When a Sb_B center in c-boron arsenide (charge 0, atom: As with 3 B at 2.03 to 2.05 Å and 1 Sb at 2.51 Å, 2.5 Å from the defect) is calculated with HSE06 ΔSCF on r2SCAN geometries (remark: such values missed their lab check; less sure, as charge may have moved towards the hole), the core-level As 3d binding-energy shift (relative to the perfect crystal) is -0.14 eV.
When gaseous PH(NHMe)2⁺ (doublet, cation of: bis(methylamino)phosphine) is calculated with ωB97X-D3(BJ), the Hirshfeld charge on the P atom is 0.46 e, the Hirshfeld charge on the lone H on the central P is 0.06 e, the least positive Hirshfeld charge on one methylamido ligand is 0.20 e, the most positive Hirshfeld charge on one methylamido ligand is 0.28 e, the Hirshfeld spin population on the P atom is 0.53 and the Hirshfeld spin population on the lone H on the central P is 0.08.
When the conversion of HF and Zr(OH)3(NHZrF3) to ZrF4 and Zr(OH)3(NH2) in an aqueous medium (1 M undissociated species in pure water, implicit solvent only) is calculated with ωB97M-V/SMD//B3LYP-D4 (remark: checked against only a few measurements; the continuum hydrates HF too weakly), the Gibbs energy of reaction at 25 °C is -104.8 kJ/mol and the electronic energy of reaction is -111.4 kJ/mol.
When the reaction [C4H9S]* + Hf(NMe2)4 → NMe2* + [C4H9S]Hf(NMe2)3 (Hf(NMe2)4 = tetrakis(dimethylamido)hafnium) at a full inhibitor layer of butanethiol (bound by BuSH + OH* → C4H9S* + H2O; 4.1 per nm²), less one molecule per cell, on amorphous MoO3 slab with a surface OH density of 4.1 per nm², modeling the native oxide on molybdenum (at a gas pressure of 10 Pa, in a 1.46 nm² simulation cell) is calculated with transition-state theory on HSE06-D3(BJ)//r2SCAN+rVV10 (remark: not checked against measurements; in the adsorbed product the ligand only bridges to the surface; no saddle was found; one patch of a glass that a learned potential made; the products lie above the transition state; with estimated vibrations), the log10 of the net rate per site in s⁻¹, ignoring competing reactions (150 °C) is -8.9, the log10 of the net rate per site in s⁻¹, ignoring competing reactions (250 °C) is -6.6 and the log10 of the net rate per site in s⁻¹, ignoring competing reactions (350 °C) is -5.0.
When the band of the Al-F stretch of F bonded to Al (one mode per cell) on AlN(10-10), with one F on each top Al and one H on each top N (cell covering 0.9 square nanometres) is calculated with rev-vdW-DF2, the mean length of the stretching bonds is 1.681 Å.
When gaseous SeHF (name: fluorohydridoselenium) is calculated with binary-encounter-Bethe (BEB) theory on Hartree-Fock orbitals with an ωB97M-V threshold (remark: not checked against measurements), the total electron-impact ionization cross section at 70 eV is 5.04 Å², the total electron-impact ionization cross section at 100 eV is 4.95 Å², the total electron-impact ionization cross section at 200 eV is 4.01 Å², the total electron-impact ionization cross section at 500 eV is 2.41 Å² and the total electron-impact ionization cross section at 1000 eV is 1.47 Å².
We ran PBEsol on HSE06 geometries on an O vacancy with added H (charge +3; 1.2 Å into the amorphous InGaZnO4 from the interface; nearest its centre are H at 0.0 Å, O at 1.0 Å and O at 1.8 Å) in a stack of amorphous SiO2 on amorphous InGaZnO4 (remark: atoms' shifts narrowly missed their lab check; one small model of the interface; includes a wider rearrangement of the stack; atoms move off their sites; the passivant doesn't stay bonded at the defect) and found that its initial-state O 1s binding-energy shift caused by the defect (one atom 1.0 Å from the defect's centre) is 1.17 eV, its initial-state O 1s binding-energy shift caused by the defect (one atom 1.8 Å from the defect's centre) is 0.82 eV, its initial-state Ga 2p binding-energy shift caused by the defect (one atom 2.2 Å from the defect's centre) is 0.75 eV, its initial-state O 1s binding-energy shift caused by the defect (one atom 2.2 Å from the defect's centre) is 0.88 eV, its initial-state In 3d binding-energy shift caused by the defect (one atom 2.6 Å from the defect's centre) is 0.65 eV and its initial-state O 1s binding-energy shift caused by the defect (one atom 2.8 Å from the defect's centre, the lower in value of 2 sorts there) is 0.49 eV.
We ran ωB97M-V//ωB97X-D3(BJ) on the gas-phase dissociation Ru(CO)2(CNMe)⁺ → Ru(CO)(CNMe) + CO⁺ (CNMe: methyl isocyanide) (remark: not checked against measurements; unsure, as CCSD(T) disagrees; a ground state's spin is unsure) and found that its dissociation energy at 0 K is 9.76 eV.
We ran DFT-r2SCAN on antipolar orthorhombic (Pbca) ZrO2 doped with 6.25 cat.% Sn (fully relaxed, single Zr30Sn2O64 SQS) (remark: not checked against measurements) and found that its shortest edge of the pseudocubic cell is 5.043 Å, its middle edge of the pseudocubic cell is 5.096 Å and its longest edge of the pseudocubic cell is 5.265 Å.
When the gas-phase dissociative electron attachment e⁻ + n-C3F7I → CF2ICF2⁻ (as loosely held pieces) + CF3 (parent molecule: heptafluoro-1-iodopropane) is calculated with PBE0-D3(BJ)//ωB97X-D3(BJ) (remark: not checked against measurements), the thermochemical threshold energy at 0 K is 0.60 eV.
We ran transition-state theory on PBE0-D3(BJ) with Lindemann falloff on the gas-phase reaction Al(Me-amd)Cl2 → Al(CH3)Cl2 + CH3NCNCH3 (Me-amd: N,N'-dimethylacetamidinate) (remark: the same calculation in ωB97M-V missed its lab check on main-group rates; the saddle lies below the separated products; a bond opens before this saddle, over an unknown barrier) and found that its log10 of an upper bound on the rate constant in s⁻¹ (300 °C, in 100 Pa of N2) is -9.3.
When an O atom (bonded to 1 In and 3 Zn; 3.79 Å from the defect) at an O vacancy (charge +2; the missing O was bonded to 1 In and 3 Zn; nearest metals In at 2.3 Å, Zn at 2.4 Å, Zn at 2.5 Å, Zn at 2.7 Å and Zn at 3.3 Å) in amorphous oxide of In and Zn in the atomic ratio 1:2 is calculated with HSE06 on r2SCAN geometries (remark: such values missed their lab check; a learned potential made the glass), the quadrupole coupling C_Q of ¹⁷O is 2.39 MHz.
We ran B2GP-PLYP-D3(BJ)//ωB97X-D3(BJ) on the gas-phase dissociative ionization e⁻ + HfCl2(NEt2) → HfCl2 + NEt2⁺ (rearranged) + 2 e⁻ (remark: not checked against measurements; spin-contaminated) and found that its thermochemical threshold energy at 0 K is 9.28 eV.
When the aqueous cleavage of the Si-N bond of Si(NH2)2F-NHSiH3 (a cluster model of silicon nitride) by water (6 further explicit waters, in pure water, associative path) is calculated with r2SCAN-D4/SMD//B3LYP-D4 (remark: this method missed its lab check; the change with temperature is unreliable; ωB97M-V's Si-N barriers are far below those from measured etch rates), the log10 of the Eyring rate per bond in s⁻¹ (80 °C, in pure water) is 5.5 and the log10 of the Eyring rate per bond in s⁻¹ (160 °C, in pure water) is 4.9.
When the gas-phase dissociative ionization e⁻ + AlMe(nBu) → AlMe + nBu⁺ (rearranged) + 2 e⁻ is calculated with r2SCAN-D4//ωB97X-D3(BJ) (remark: not checked against measurements), the thermochemical threshold energy at 0 K is 8.89 eV.
When the Zr vacancy on Si/Zr-terminated CrB-type ZrSi(001) (ideal cut) is calculated with DFT-r2SCAN (remark: not checked against measurements; a lower path may exist; uses lower magnetic states in which it wasn't relaxed; this ideal face wouldn't be stable in equilibrium), the Vineyard attempt frequency (across [100]) is 68 THz and the magnitude of the saddle's imaginary frequency (across [100]) is 2.4 THz.